DFT results

[SbCl2(OH)3]²⁻ dissolved in water (roughly square pyramidal, singlet) was studied in ωB97M-V/SMD//B3LYP-D4 with no outer waters, where its minimum Sb–Cl Wiberg bond order equals 0.15, its largest Sb–Cl Wiberg bond order equals 0.19, its lowest Sb–OH Wiberg bond index equals 0.62 and its max. WBI(Sb–OH) equals 0.65. An ordered monolayer of the phosphonic acid C4H11O3P (R-PO(OH)2 → RPO3H* + H*, R = butyl, H* on a surface anion) on unmodified ZrO2(-111) in the monoclinic phase (4.51 molecules per nm², 2 per cell) was studied in rev-vdW-DF2 (remark: this kind of calculation missed its lab check; such tilts were far too large; a proton has passed between the heads, so the equation gives their average form), where its mean θ_tilt (tail axis to surface normal) equals 18 deg. Within RPBE on rescaled rev-vdW-DF2 geometries, the Ga_Sc defect 0.2 Å beneath the Al/Sc-terminated (111) surface of Al3Sc (remark: the same calculation in rev-vdW-DF2 missed its lab check on pure metals) is found to have an E_subst for Ga replacing Sc, with μ(Ga) = E(GaH3, gas) − (3/2)E(H2, gas) and μ(Sc) = E(solid Sc) per atom of 0.41 eV and a ΔE_seg (this site minus the equivalent site at 4.9 Å depth) of -1.00 eV. a bilayer of H-WSTe (Te-W-S from the bottom) on MoSe2 in AbA AbA stacking (sites lettered from the bottom, anions in capitals, strained to a common lattice) was studied in LDA (remark: not checked against measurements), where its energy measured from that of the AbA BcB registry equals 63.36 meV per unit cell, its interlayer distance between facing atomic planes equals 3.969 Å and its change in electrostatic potential from the bottom vacuum to the top vacuum equals -1265.0 mV. Within PBE0-D3(BJ)//ωB97X-D3(BJ), gaseous SBr (name: sulfur monobromide) is found to have an adiabatic ionization potential of 9.31 eV. the initially bare GaN(10-10) surface at HF coverage of 1.0 nm⁻² (0.99 nm² cell) was studied in r2SCAN+rVV10 (remark: from a provisional projection), where its mean H-N ICOHP for added H bonded to 1 N equals -8.65 eV and its average H–N ICOBI of added H atoms coordinated to 1 N equals 0.86. Within ωB97X-D3(BJ), the reactant complex of the gas-phase ligand exchange Rh(C2H4)2(acac) + AlH3 → RhH(C2H4)2 + AlH2(acac) (singlet; acac: acetylacetonate) is found to have an entropy with respect to the infinitely separated reactants (298 K, 1 bar) of -152.5 J/(mol K), a bond length d_Rh–Al of the additional bond between the two reacting species of 3.20 Å, a Mayer bond index of the additional Rh–Al bond joining the two reactants of 0.18, a bond length d_C–Al of the additional bond between the two reacting species of 2.15 Å, a Mayer bond index of the additional C–Al bond joining the two reactants of 0.51 and a q_Hirshfeld (first reactant fragment) of 0.24 e. Within rev-vdW-DF2//r2SCAN+rVV10, 3-hexyne adsorbed on bare monoclinic WO3(001) (coverage 0.92 per nm², intact) (remark: the gap nearly closes, so it's sensitive to the cell and method) is found to have an adsorption energy E_ads (negative = exothermic) of -1.54 eV. Within optB88-vdW//rev-vdW-DF2, the reaction MoO2F2* + H* → MoO2F* + HF* on Mo(110) precovered with 10.7 H per nm² (1.12 nm² cell) (remark: the same calculation in rev-vdW-DF2 missed its lab check on clean surfaces' barriers; the barrier may be too high, as the path starts above the reactants' lowest state; only an estimate, as no saddle converged) is found to have an activation energy relative to the separately adsorbed reactants of 1.97 eV. Within r2SCAN+rVV10 on r2SCAN geometries, brittle cleavage parallel to the (10-10) crystallographic plane of WC (P-6m2, No. 187) (WC-type structure, cut between atomic planes 1.68 Å apart, with C outermost on one side and W on the other) (remark: not checked against measurements) is found to have a relaxed cleavage energy (sum over both faces, 1×1 cell) of 8.21 J m-2, a rigid decohesion energy (sum over both surfaces, no relaxation) of 9.38 J m-2 and a critical stress σ_c for rigid cleavage, estimated at the r²SCAN peak-stress opening of 69.6 GPa. A C atom (in a molecule with no bond to the surface; bonded to H, 2 C and Ru; C-C 1.43 to 1.52 Å, C-Ru 2.18 Å; one of 4 alike) of intact adsorbed (benzene)(1,3-cyclohexadiene)ruthenium on amorphous SiO2 bearing 4.1 OH groups per square nanometer (coverage 0.69 per nm²) was studied in r2SCAN on r2SCAN+rVV10 geometries (remark: one small patch, and a learned potential made the glass; the surface is metastable, as it has a lower form), where its ground-state Bader charge of C equals -0.20 e, its Bader atomic charge q(C) in the core-hole final state, hole charge counted equals -1.16 e, its extra electrons in the adsorbate's Bader volumes with the core hole relative to the ground state (overestimate of charge transfer) equals 0.06 and its CLS_max − CLS_min for C 1s over like atoms (initial state) equals 0.35 eV. Within HSE06 on r2SCAN geometries, an O atom (bonded to 2 Ga and 1 Zn; 3.90 Å from the defect) at interstitial H (charge +1; as a hydroxyl; nearest metals Ga at 2.3 Å, Zn at 2.4 Å, Ga at 3.3 Å, Zn at 3.3 Å and Zn at 3.4 Å) in amorphous phase of In-Ga-Zn-O with 1:3:2 cation stoichiometry (remark: such values missed their lab check; a learned potential made the glass) is found to have a ¹⁷O C_Q of 4.09 MHz. An O atom (bonded to 2 Ga and 1 Zn; 1.80 Å from the defect) at interstitial H (charge -1; as a hydroxyl; nearest metals Zn at 2.5 Å, Zn at 2.5 Å, In at 2.6 Å, Ga at 2.7 Å and Ga at 2.9 Å) in amorphous InGaZnO4 of low density (5.53 g/cm³) was studied in HSE06 on r2SCAN geometries (remark: such values missed their lab check; a learned potential made the glass; metals trap two of the electrons, and in HSE06 such forms are almost never as stable as charge +1), where its ¹⁷O C_Q equals 3.92 MHz. Within rev-vdW-DF2//r2SCAN+rVV10, the etch step (*Si)SiCl3 + Cl(g) → *Si• + SiCl4(g) (Cl• breaking the last Si-Si back bond; once the site has reacted with 2 HCl) on Si(111) covered by 1 ML H (one per top Si atom) (1.15 nm² cell) (remark: r2SCAN+rVV10 missed its lab check on barriers; a barrierless path may exist; its electronic state is in doubt; semilocal DFT tends to lower or remove radicals' barriers; the path was followed in a higher electronic state; without the halogen atom's spin-orbit coupling) is found to have an E_TS − E_separated reactants of -0.24 eV. Within HSE06-D3//r2SCAN+rVV10, atomic N adsorbed on diamond(100)-(2×1), with one H on each dimer atom (coverage 0.99 per nm²) (remark: not checked against measurements; at best metastable, as a reacted form is lower in r2SCAN+rVV10) is found to have an adsorption energy E_ads (negative = exothermic) of -0.08 eV and an E_ads (vs. ½ N2) of 4.83 eV. the reaction N2H4* → NH2NH* + H* on Ru(0001) precovered with 5.9 NH per nm² (1.02 nm² cell) was studied in harmonic transition-state theory on optB88-vdW//rev-vdW-DF2 (remark: the same calculation in rev-vdW-DF2 missed its lab check on clean surfaces' barriers), where its log10(k_f/s⁻¹) at 200 °C equals 7.2, its log10(k_f/s⁻¹) at 300 °C equals 8.2, its log10(k_f/s⁻¹) at 400 °C equals 8.9 and its log10(k_rev/s⁻¹) at 300 °C, per site at unit coverages equals 3.0.